| formula | symmetry | system | functional | result |
|---|---|---|---|---|
| La3YSb4 | Cmmm | zirconium atom occupying an yttrium lattice site (ZrY), substitution level 1/4 | HISS | average DOS within approximately ±0.4 eV of the Fermi level 0.131 states/eV per atom |
| MnFe2Pt2Ni | P2/m | - | DFT-r2SCAN | average DOS within approximately ±0.4 eV of the Fermi level 0.663 states/eV per atom; largest local spin magnetic moment μ_spin 4.087 Bohr magnetons |
| Sc7TaPt2Pd4Zn2 | R3m | long dopant–dopant distance | TM | average DOS within approximately ±0.4 eV of the Fermi level 0.748 states/eV per atom |
| Mn3Ga2Al | P2/m | - | DFT-PBEsol | average DOS within approximately ±0.4 eV of the Fermi level 0.553 states/eV per atom; DOS spin polarization near E_F -34.47 %; largest local spin magnetic moment μ_spin 2.390 Bohr magnetons |